DFT results

Calculations on Liᵢ× in SnGe₂SiO₈ (Cmmm) (24-atom cell, μi = μi(pure element)) with SevenNet-l3i5 (machine-learned potential) yield a defect formation enthalpy ΔHf of -0.39 eV. With r2SCAN+SOC, we obtain for V_Se× (site 2 of 2) in Sc₆SiAs₂Se₃ (C2/m) (36-atom cell, μi = μi(pure element)) (remark: doubtful: it includes the strain energy of another functional's geometry) a defect formation enthalpy ΔHf of 4.42 eV. With MACE-MPA-0 (machine-learned potential), we obtain for V_Ti× (site 2 of 2) in Nb₃Ti₄N₇ (C2/m) (42-atom cell, μi = μi(pure element)) a defect formation enthalpy ΔHf of 2.93 eV. Calculations on Mgᵢ× in ZrMg₃ (P4/mmm) (32-atom host supercell, Zr-rich regime) with r2SCAN meta-GGA (remark: doubtful) yield a defect formation enthalpy ΔHf of 2.49 eV. With r2SCAN meta-GGA, we obtain for Oᵢ× in BaH₂O₇Br₂ (C2/c) (24-atom cell, μi = μi(pure element)) a defect formation enthalpy ΔHf of 1.10 eV. Calculations on a neutral Ti-on-Mo antisite (next to 5 S and 1 Se) in TiMoS2Se2 (Pm) (24-atom cell, from the pure elements) with DFT-LDA (remark: doubtful: it includes the strain energy of another functional's geometry) yield a defect formation enthalpy ΔHf of -0.77 eV. Calculations on a neutral N vacancy in La3N2S (P-3m1) (24-atom cell, from the pure elements) with HSE06 hybrid DFT (remark: doubtful: it includes the strain energy of another functional's geometry) yield a defect formation enthalpy ΔHf of 3.43 eV. Calculations on Y_Te× in RhY₆Te₂ (P31m) (27-atom cell, μi = μi(pure element)) with DFT (PBEsol) yield a defect formation enthalpy ΔHf of 3.75 eV. Calculations on Li_Zr× in SnRhZrLi (F-43m) (32-atom cell, μi = μi(pure element)) with SevenNet-l3i5 (machine-learned potential) yield a defect formation enthalpy ΔHf of 0.45 eV. Calculations on V_Mn× in MnCuNaSe₂ (Cm) (30-atom cell, μi = μi(pure element)) with DFT (PBEsol) yield a defect formation enthalpy ΔHf of 0.55 eV. With PET-MAD-S 1.6 (machine-learned potential), we obtain for a neutral Sb-on-Mg antisite in CaMgSb2 (Pmmn) (32-atom cell, from the pure elements) a defect formation enthalpy ΔHf of 2.33 eV. With PET-OMAD-S (machine-learned potential), we obtain for V_Sb× (site 2 of 3) in AgNi₃Ca₂Sb₄ (P-4m2) (30-atom cell, μi = μi(pure element)) a defect formation enthalpy ΔHf of 1.51 eV. Calculations on S_Se× (next to 4 Zn) in Zn₄Mg₂S₃Se₃ (Cm) (48-atom cell, μi = μi(pure element)) with DFT (PBEsol) yield a defect formation enthalpy ΔHf of -0.26 eV. Calculations on Yᵢ× in BiYK₂S₄ (P2/m) (32-atom cell, μi = μi(pure element)) with HSE06 hybrid DFT (remark: doubtful: it includes the strain energy of another functional's geometry) yield a defect formation enthalpy ΔHf of -0.69 eV. With HSE06 hybrid DFT, we obtain for In_Pd× (site 4 of 4) in InPd₉Mg₂ (P4/mmm) (24-atom cell, μi = μi(pure element)) (remark: doubtful: it includes the strain energy of another functional's geometry) a defect formation enthalpy ΔHf of -1.24 eV. Calculations on V_Al× in AlAgSiTe₄ (I-4) (35-atom cell, μi = μi(pure element)) with r2SCAN+D3(BJ)-ATM yield a defect formation enthalpy ΔHf of 2.98 eV. Calculations on V_Ru× (site 3 of 5) in PtRh₄Ru₅ (Pm) (40-atom cell, μi = μi(pure element)) with PET-OMAD-S (machine-learned potential) yield a defect formation enthalpy ΔHf of 2.16 eV. Calculations on V_Y× in Rh₃Y₂Si (R-3m) (24-atom cell, μi = μi(pure element)) with r2SCAN+D3(BJ) yield a defect formation enthalpy ΔHf of 2.30 eV. Calculations on a neutral Ni vacancy in Co2NiAl (I-4m2) (32-atom cell, from the pure elements) with DFT (PBEsol) yield a defect formation enthalpy ΔHf of 1.69 eV. With r2SCAN+rVV10, we obtain for a neutral Sn vacancy in Pb3SnSe4 (P-1) (32-atom cell, from the pure elements) (remark: doubtful: it includes the strain energy of another functional's geometry) a defect formation enthalpy ΔHf of 1.42 eV. With DFT-LDA, we obtain for Oᵢ× in Ga₄CuPt₂Ba (R-3m) (32-atom cell, μi = μi(pure element)) (remark: doubtful: it includes the strain energy of another functional's geometry) a defect formation enthalpy ΔHf of -4.25 eV. With DFT (PBEsol), we obtain for a neutral Si vacancy (next to 4 Ge, 1 Mo, 1 Si and 4 W) in W3MoGe2Si6 (Pm) (24-atom cell, from the pure elements) a defect formation enthalpy ΔHf of 2.48 eV. Calculations on a neutral S interstitial in NbMo2ReS8 (Imm2) (24-atom cell, from the pure elements) with rVV10 (remark: doubtful: the cells may differ in a second way, such as a distortion that only some of them made, so their differences needn't come from the stated change) yield a defect formation enthalpy ΔHf of 2.42 eV. With DFT (PBEsol), we obtain for V_C× (next to 6 Cr) in Cr₂Ti₂C₃N (R-3m) (32-atom cell, μi = μi(pure element)) (remark: doubtful: the cells may be in different spin or electronic states, so their differences needn't come from the stated change) a defect formation enthalpy ΔHf of -1.44 eV.